Simulation summary

According to harmonic transition-state theory on optB88-vdW//rev-vdW-DF2, the loss of one O atom from adsorbed CH$_{3}$C(CH)O to the Mo(110) surface, leaving CH$_{3}$CCH* and O* (remark: the same calculation in rev-vdW-DF2 missed its lab check on barriers) has a log10 of the forward rate constant in s⁻¹ (200 °C) of 12.0, a log10 of the forward rate constant in s⁻¹ (300 °C) of 12.2, a log10 of the forward rate constant in s⁻¹ (400 °C) of 12.3 and a log10 of the backward rate constant in s⁻¹ (300 °C, per site at unit coverages) of -8.1.

According to HISS, H_O (one H on an O site) in amorphous In-Ga-Zn oxide with In:Ga:Zn = 1:2:1 (remark: a learned potential made the glass; not checked against measurements; leaves out levels buried in the valence band; some of its traps are shallow in r2SCAN, and may ionise in a larger cell) has a standard deviation over sites of the filled Kohn-Sham defect level (charge -1) of 0.47 eV.

At the r²SCAN+rVV10 level, the reaction Si-C + NH3 → Si-NH2 + H-C of one molecule with one Si-C bond in organosilicate glass (SiCOH) with 25% of its bridges as Si-CH$_{2}$-Si (Si$_{32}$C$_{16}$O$_{48}$H$_{32}$ model) (at one 1.84 Å bond picked for a low product, with the attacked Si bonded to 3 O and 1 C, and the leaving C to 2 H and 2 Si at angles of 106°, 111° and 117° to the bond, in the product) (remark: the glass is a bond-switching model) shows a distance from the attacked Si to the leaving C of 3.94 Å, a distance from the attacked Si to the molecule's N of 1.70 Å, a distance from the molecule's N to the transferred H of 2.76 Å and a distance from the leaving C to the transferred H of 1.09 Å.

At the ωB97M-V/SMD//B3LYP-D4 level, the third intermediate in the aqueous cleavage of the Si-O bond of Si(OH)3-OGa(OH)2(H2O) (a cluster model of a silicate of Ga) by water (helped by H3PO4) (3 further explicit waters, etchant at 1 mol/L, associative path; at this point: adduct) shows a Si-O Wiberg bond order (bond to the leaving group) of 0.42, an intrinsic atomic orbital charge on the central Si of 1.88 e and an intrinsic atomic orbital charge on the leaving O of -0.82 e.

According to CCSD(T)//PBE0-D3(BJ), the gas-phase reaction GeCl2(NMe2)2 → GeCl(NMe2)2 + Cl has a bond dissociation enthalpy at 298 K of 398.1 kJ/mol.

At the transition-state theory on optB88-vdW//r²SCAN+rVV10 level, the reaction SiMe2(NMe2)2 → SiMe2(NMe2)* + NMe2* (SiMe2(NMe2)2 = bis(dimethylamino)dimethylsilane) on amorphous-like RuO$_{2}$ layer on Ru(0001) with 3.8 surface OH per nm² (modelling Ru's native oxide) (10 Pa gas pressure, 1.57 nm² cell) (remark: r2SCAN+rVV10 missed its lab check on sticking probabilities; includes a change of the surface's moments; includes a rearrangement of the surface; its electronic state is in doubt; one patch of a glass that a learned potential made; with estimated vibrations) shows a log10 of the rate constant of the reaction from the adsorbed state in s⁻¹ (250 °C) of 2.4.

At the ωB97M-V//PBE0-D3(BJ) level, the gas-phase reaction [La(OH)3]2 → 2 La(OH)3 (remark: not checked against measurements) shows a dissociation enthalpy at 298 K of 218.0 kJ/mol, a Gibbs energy of reaction at 298 K and 1 bar of 166 kJ/mol, a Gibbs energy of reaction at 500 K and 1 bar of 128 kJ/mol and a Gibbs energy of reaction at 700 K and 1 bar of 90 kJ/mol.

According to rev-vdW-DF2, AlI2 adsorbed on Al-terminated Al3Ti(110) has a shortest bond from adsorbate Al to surface Ti of 2.58 Å, a shortest bond from adsorbate Al to surface Al of 2.89 Å, a shortest bond from adsorbate I to surface Al of 2.96 Å and a Al-I bond length within the adsorbate of 2.66 Å.

At the RPBE//rev-vdW-DF2 level, the reaction C2H2* → 2 CH* on Rh(111) precovered with 15.9 Si per nm² (1.01 nm² cell) shows an activation barrier from the adsorbed reactant of 0.99 eV, a reverse activation barrier from the separately adsorbed products of 1.48 eV and an energy of the transition state relative to the gas-phase reactant of -0.43 eV.

According to r²SCAN+rVV10 with HSE06 band edges + a polaron self-interaction correction, O substituting for N in hexagonal boron nitride (remark: the host's gap may be too narrow; this method missed its lab check) has a transition level above valence band (+1/0) of 4.24 eV and a transition level below conduction band (+1/0) of 1.27 eV. In experiments on BN (hexagonal, P63/mmc), the defect level below the conduction band is 0.56 eV (for O, donor, O on N site, temperature-dependent resistivity).

At the ωB97M-V//ωB97X-D3(BJ) level, the gas-phase dissociation Ru(dmbd)(CO)3⁺ → Ru(CO)3⁺ + dmbd (dmbd: 2,3-dimethylbutadiene) (remark: not checked against measurements) shows a dissociation energy at 0 K of 2.71 eV.

At the LAK on r²SCAN geometries level, an In atom (bonded to 5 O and 1 H; to 6 O without the defect; 2.34 Å from the defect) at an O vacancy holding one H (charge +1; as H on metal; the missing O was bonded to 3 In and 1 Zn; nearest metals Zn at 1.8 Å, In at 2.2 Å, In at 2.3 Å, In at 2.5 Å and Zn at 3.0 Å) in amorphous-phase InGaZnO$_{4}$ (remark: such values missed their lab check, which had only other elements; a learned potential made the glass) shows a quadrupole coupling C_Q of ¹¹⁵In of -221 MHz.

At the CCSD(T)//ωB97X-D3(BJ) level, the H⁻ + CHCl⁺ ion-pair channel of gas-phase CH$_{2}$Cl under electron impact (remark: not checked against measurements) shows a thermochemical threshold energy at 0 K of 12.73 eV.

At the scalar-relativistic CCSD(T) level, a single gas-phase pair of neutral Pd and Te atoms (collision: head-on, energy: CM frame, electronic state: lowest found) (remark: not checked against measurements) shows a distance of closest approach (at 1 eV) of 1.915 Å, a distance of closest approach (at 3 eV) of 1.838 Å, a distance of closest approach (at 10 eV) of 1.680 Å, a distance of closest approach (at 30 eV) of 1.478 Å and a distance of closest approach (at 100 eV) of 1.223 Å.

According to r²SCAN+rVV10, CF3CH2OH adsorbed on α-cristobalite SiO2(101) with 4.9 single silanols per nm² (coverage 0.61 per nm², intact) (remark: this method missed its lab check) has an adsorption energy (negative if bound) of -0.75 eV.

At the HSE06-D3(BJ)//r²SCAN+rVV10 with a ωB97M-V cluster correction level, the etch step (*O)2(*SiH)SiH + HCl(g) → (*O)(*SiH)SiHCl + *OH (HCl breaking the Si-O back bond; O inserted in two of its back bonds) on hydrogen-passivated Si(100)-2×1 surface with one hydrogen atom on each dimer atom (cell area 1.18 nm²) (remark: r2SCAN+rVV10 missed its lab check on barriers) shows an activation barrier (from the adsorbed state) of 0.69 eV, a transition-state energy (relative to the separated reactants) of 0.41 eV, a reverse barrier of 0.50 eV and an overall barrier (largest rise from any state to a later one) of 0.69 eV.

At the vdW-DF2 level, SiHMe3 adsorbed on bare Ti(0001) (adsorbed as the whole molecule, 0.84 per square nanometre) (remark: the same calculation in r2SCAN+rVV10 missed its lab check; at best metastable, as a reacted form is lower in r2SCAN+rVV10) shows an adsorption energy (negative if bound) of -0.53 eV.

At the HISS level, interstitial Mo in m-hafnium oxide (spin-polarized, total moment 1 μB at charge state +5 and 2 μB at charge state +4) (remark: the spin is unsure; an unsure charge correction; such values missed their lab check) shows a vertical emission energy if radiative (electron capture at charge +5) of 3.93 eV and a vertical photoionization energy (electron release from charge +4) of 6.01 eV.

At the LDA level, t-Hf$_{0.5}$Zr$_{0.5}$O$_{2}$:Ba (P42/nmc) with 3.12% Ba on the cation sublattice and 1.56% charge-compensating V_O on the O sublattice (film constrained in plane to the (001) net of the polar phase, biaxially strained by -1%, own lowest-energy orientation, alloy modeled by one Zr$_{16}$Hf$_{15}$BaO$_{63}$ SQS) (remark: the same calculation in r2SCAN+rVV10 missed its lab check; the tetragonal cell is distorted, and is tetragonal only on average) shows a mean static permittivity (at fixed strain) of 33.7, a static permittivity normal to the film (at fixed strain, with its fourfold axis in the film's plane) of 31.7, a lowest principal static permittivity (at fixed strain) of 28.1, a middle principal static permittivity (at fixed strain) of 32.8 and a highest principal static permittivity (at fixed strain) of 40.2.

At the PBE0-D3(BJ) level, gaseous MoEtCl5 shows a dipole moment of 3.18 D, a HOMO energy of -7.84 eV, a calculated HOMO-LUMO gap of 2.83 eV, a zero-point energy of 189.7 kJ/mol, a standard entropy at 298 K of 467 J/(mol K) and a harmonic wavenumber of the strongest infrared band of 402 cm-1.

According to r²SCAN+rVV10//rev-vdW-DF2, the reaction TiCl4(g) + 1/2 [AlCl3]2(g) + 7/2 H2(g) → TiAl(s) + 7 HCl(g) (remark: this method missed its lab check, putting depositions too far uphill) has an electronic reaction energy of 7.97 eV, a reaction free energy with each gas at 1 bar (200 °C) of 6.56 eV, a reaction free energy with each gas at 1 bar (300 °C) of 6.26 eV and a reaction free energy with each gas at 1 bar (400 °C) of 5.97 eV.

According to LDA on r²SCAN+rVV10 geometries, a free-standing (100) film of 6 cation layers cut from body-centred tetragonal (P42/mnm) GaN (indexed on a 5.5 × 5.5 × 3.2 Å cell, 2×1 cell, with 2 H2O taken up on each face per 35 Å² cell) (remark: not checked against measurements) has an energy relative to the bulk wurtzite (P63mc) phase and free H2O at 0 K of 17.2 meV per cation and an energy of the crystal that it was cut from relative to the bulk wurtzite (P63mc) phase of 124.9 meV per cation.

According to r²SCAN+rVV10, the etch step (*N)2(*NH)Si(NH2) + HF(g) → (*N)2(*NH)SiF + NH3(g) (HF replacing NH2, with a neighbouring group of the surface as the proton's relay) on β-Si$_{3}$N$_{4}$(0001) with a NH$_{2}$ coverage of 6.0 nm⁻² and a NH coverage of 6.0 nm⁻² (1.50 nm² supercell) (remark: this method missed its lab check on barriers; a higher saddle may lie on the way; the saddle covers only a later part of the step; the saddle covers only part of the step) has a reverse barrier (from the adsorbed products) of 2.19 eV.

According to scalar-relativistic MP2, an isolated system of two neutral zinc atoms (spin treatment: unrestricted, state: lowest found) (remark: less sure, as one determinant describes the pair poorly; unlike r2SCAN's) has a net number of unpaired spins (0.9 Å apart) of 4.

According to r²SCAN+rVV10//rev-vdW-DF2, the reaction BC* → B* + C* on Si-terminated CoSi2(111) (remark: the same calculation in rev-vdW-DF2 missed its lab check) has an activation barrier from the adsorbed reactant of 2.12 eV.

At the RPBE-D3//r²SCAN+rVV10 level, atomic N adsorbed on a free monolayer of MoS2, with one top S in 16 missing (coverage 0.72 per nm²) (remark: not checked against measurements) shows an adsorption energy (negative if bound) of -5.81 eV and an adsorption energy (against half a free N2 molecule) of -0.75 eV.

According to r²SCAN+rVV10, wurtzite Al0.67Sc0.33N with Ga on 16.7% of the cation sites ((0001) film at +1% biaxial strain, one quasi-random Al24Sc16Ga8N48 cell) (remark: not checked against measurements) has a longitudinal sound speed along c at open circuit of 8.14 km/s.

According to r²SCAN, phosphorus substituting for nickel at the Σ5 (210)[001] symmetric tilt grain boundary in fluorite NiSi$_{2}$ (1.30 nm² per solute atom) (remark: not checked against measurements; a lower, rearranged form isn't counted) has a segregation energy from a substitutional site in bulk NiSi2 (negative if bound) (most stable site) of -1.65 eV.

According to rev-vdW-DF2//r²SCAN+rVV10, the reaction Mo(MeCp)(CO)2(NO) → Mo(MeCp)(CO)(NO)* + CO (Mo(MeCp)(CO)2(NO) = dicarbonyl(methylcyclopentadienyl)(nitrosyl)molybdenum) at a full inhibitor layer of bis(dimethylamino)dimethylsilane (bound by SiMe2(NMe2)2 + H* → SiC4H12N* + C2H7N; 1.8 per nm²) on amorphous Al2O3 with 7.2 OH per nm² (1.11 nm² cell) (remark: not checked against measurements; an unconfirmed saddle; one patch of a glass that a learned potential made; the slab has a lower form) has a transition-state energy (relative to the separated reactants) of 1.64 eV, an activation barrier (from the adsorbed state) of 2.17 eV and a shift of the transition-state energy by the inhibitor (inhibited less uninhibited surface, each at its best site) of 1.29 eV.

At the transition-state theory on r²SCAN+rVV10 level, the reaction Ru(tmm)(CO)3 → Ru(tmm)(CO)2* + CO* (Ru(tmm)(CO)3 = tricarbonyl(trimethylenemethane)ruthenium) at a full inhibitor layer of butanethiol (bound by BuSH → C4H9S* + ½ H2; 6.1 per nm²) on pristine Cu(111) (10 Pa gas pressure, 1.48 nm² cell) (remark: not checked against measurements; a structure isn't fully relaxed; a surface atom is drawn up, over an unknown barrier; from a constrained structure, not a true saddle; the final products' energy is unknown; the inhibitors move aside, over an unknown barrier; with estimated vibrations) shows a log10 of the net rate per site in s⁻¹, ignoring competing reactions (150 °C) of -48.2, a log10 of the net rate per site in s⁻¹, ignoring competing reactions (250 °C) of -39.1 and a log10 of the net rate per site in s⁻¹, ignoring competing reactions (350 °C) of -32.9.

According to DD-PBE0, a-InGaZnO (In:Ga:Zn = 1:1:2) with one O atom replaced by F (O site originally coordinated by two Zn (1.97, 2.07 Å) and two In (2.13, 2.29 Å), Fermi level at the CBM, relative to ½F$_{2}$ and ½O$_{2}$) (remark: a learned potential made the glass; not checked against measurements; one site in one model) has a formation energy (charge +1) of -0.51 eV.

At the harmonic transition-state theory on rev-vdW-DF2 level, the fragmentation of the adsorbed Al(acac)Cl complex into surface-bound AlCl and acac species on CoAl(110) terminated by a layer of aluminum and cobalt atoms (acac: acetylacetonate) (remark: this method missed its lab check on barriers; the program warned about an electronic state; DFT didn't follow the whole path) shows a log10 of the forward rate constant in s⁻¹ (200 °C) of 5.3, a log10 of the forward rate constant in s⁻¹ (300 °C) of 6.7 and a log10 of the forward rate constant in s⁻¹ (400 °C) of 7.8.